- monoclinic BeCuF4 in #14: HSE lowest optical phonon at the zone centre (negative if imaginary) -308.8 cm⁻¹